| Crystal | Space group | Case | Theory | Remark | Result | measured |
|---|---|---|---|---|---|---|
| ZnWO4 | P2/c | Ir substituting for Zn, 1 in 4 | N12 | doubtful | total magnetization of the cell 0.004 Bohr magnetons; highest spin magnetic moment among all atomic sites 0.001 Bohr magnetons | - |
| Ca2Pt3Zn | R-3m | neutral Zn vacancy, 24-atom cell | DFT-r2SCAN | - | mean density of states in a window of roughly ±0.4 eV centred on E_F 0.410 states/eV per atom | - |
| ReB2-type RuB2 | P63/mmc | (10-10) surface, 10.0 Å film | r2SCAN+rVV10 | doubtful: it includes the strain energy of another functional's geometry | surface energy γ 2.66 J m⁻² | - |
| SrTeF6 | C2/m | (100) facet, 8.9 Å slab | r2SCAN+D3(BJ)+SOC | - | E_vac − E_CBM 2.33 eV | - |
| Ba2Sr2Pd | P4/mmm | neutral interstitial N atom, 30-atom supercell | DFT-r2SCAN | - | mean density of states in a window of roughly ±0.4 eV centred on E_F 0.745 states/eV per atom | - |
| HgGa2Se3Te | P1 | Ag dopant on a Hg site, 1 of 5 replaced | DFT-r2SCAN | - | a-axis length 5.883 Å; lattice parameter b 5.980 Å; c-axis lattice parameter 6.810 Å; ⟨d⟩ from the doped site to its 4 NNs 2.661 Å; per-atom volume change ΔV/V_0 -0.542 % | - |
| MgMnAu2 | P4/mmm | (110) facet, 11.3 Å slab | DFT-HSE06 | - | mean density of states in a window of roughly ±0.2 eV centred on E_F 0.294 states/eV per atom; spin polarization ratio near the Fermi energy -10.44 %; highest spin magnetic moment among all atomic sites 4.549 Bohr magnetons | - |
| HfMnIr2 | Fm-3m | neutral Mn-on-Ir antisite, 32-atom cell, from the pure elements | DFT-PBEsol | - | E_form 1.37 eV | - |
| In3P2As | Pmn21 | (100) facet, 4.2 Å slab | DFT-HSE06 | - | mean nearest-neighbour distance 2.507 Å; geometric slab thickness excluding atomic radii 2.809 Å; shortest nearest-neighbor distance 2.483 Å | - |
| RaMnSbF | P4/nmm | (100) facet, 6.7 Å slab | DFT-PBEsol | not the ground state | magnetic moment per atom 0.73 μ_B/atom | - |
| benitoite-type BaSi4O9 | - | Rh dopant on a Si site (4-fold site), 1 of 8 replaced | DFT-PBEsol | - | energy of substitution 8.35 eV | - |
| α-NiMoO4 | C2/m | Nb dopant on a Mo site (site 2 of 2), 25% Nb doping | DFT-PBEsol | - | calculated max. energy gap near E_F 0.293 eV; calculated E_gap (HOMO-LUMO) 0.070 eV | undoped NiMoO4 (C2/m): band gap = 2.2 eV |
| Y4IrTe3 | Cmmm | La dopant on an Y site (next to 2 Ir and 4 Te), 1 of 16 replaced | DFT-PBEsol | - | energy of substitution -0.26 eV | - |
| ordered Sn0.25Ge0.75Se2 | C2 | - | DFT-r2SCAN | - | formation energy from the elements -0.33 eV/atom | - |
| Sr4Zn2As2BiSb | Cm | - | BLYP | doubtful: it includes the strain energy of another functional's geometry | ΔE_mix vs. Cmc21 Sr2ZnAsBi and Cmc21 Sr2ZnAsSb 0.785 meV per atom | - |
| La2ScPt2 | P4/mbm | Zn dopant on a Pt site, 1 of 12 replaced | MS0 | doubtful: it includes the strain energy of another functional's geometry | energy of substitution 1.92 eV | - |
| RbKMgH4 | I4mm | (100) facet, 8.1 Å slab | DFT-HSE06 | - | geometric slab thickness excluding atomic radii 6.531 Å; shortest nearest-neighbor distance 1.939 Å | - |
| Mg2Cd4Se3Te3 | Cm | - | CAM-B3LYP | - | calculated max. energy gap near E_F 3.889 eV; calculated E_gap (HOMO-LUMO) 3.889 eV | - |
| ordered In0.75Ga0.25Te | R-3m | (11-20) facet, 10.7 Å slab | HISS | - | mean density of states in a window of roughly ±0.2 eV centred on E_F 0.107 states/eV per atom | - |
| monoclinic Ba2TiO4 | - | Se dopant on a Ti site, 1 of 4 replaced | DFT-PBEsol | - | energy of substitution 7.44 eV | - |
| Cr23C6 | Fm-3m | - | revTPSS | - | mean density of states in a window of roughly ±0.4 eV centred on E_F 0.836 states/eV per atom | - |
| Sr2Pt2Pd2P3 | I-4m2 | (100) facet, 4.2 Å slab | r2SCAN+D3(BJ)-ATM | - | mean density of states in a window of roughly ±0.2 eV centred on E_F 0.547 states/eV per atom | - |
| Zr2AgSe4 | I41/amd | - | DFT-r2SCAN | - | a-axis length 7.920 Å; c-axis lattice parameter 11.24 Å | - |
| Fr2BiF6 | P-3m1 | (10-10) facet, 11.4 Å slab | DFT-HSE06 | - | calculated bandgap 0.00 eV | - |
| NbW4Mo | P3m1 | - | DFT-r2SCAN | - | mean density of states in a window of roughly ±0.4 eV centred on E_F 0.425 states/eV per atom | - |
| NpN | Fm-3m | neutral N-site vacancy, 32-atom supercell, N-rich conditions | DFT-r2SCAN | doubtful: it includes the strain energy of another functional's geometry | E_form 3.95 eV | - |
| Na2ThF6 | P-31m | - | r2SCAN+D3(BJ)-ATM+SOC | - | cell volume per atom 15.3 Å³/atom | - |
| matlockite-type BaFI | P4/nmm | S dopant on an I site, 25% S doping | DFT-HSE06 | - | calculated max. energy gap near E_F 2.849 eV; calculated E_gap (HOMO-LUMO) 1.733 eV; total magnetization of the cell 1 Bohr magnetons; highest spin magnetic moment among all atomic sites 0.813 Bohr magnetons | - |
| MnNiSe4 | C2/m | - | PBEsol+DMFT | - | largest local d moment surviving at long times in the paramagnet 2.910 Bohr magnetons; max. instantaneous d moment 3.198 Bohr magnetons | - |
| GaAl4P2As3 | Imm2 | - | DFT-HSE06 | - | calculated bandgap 2.11 eV | - |
| NbMnCoGa | F-43m | (110) facet, 8.3 Å slab | MACE-MPA-0 (machine-learned potential) | - | surface energy γ 1.73 J m⁻² | - |
| Ag12In6Sn | R-3 | neutral In-site vacancy, pure-element reservoirs, 38-atom supercell | optB88-vdW | doubtful: it includes the strain energy of another functional's geometry | E_form -0.20 eV | - |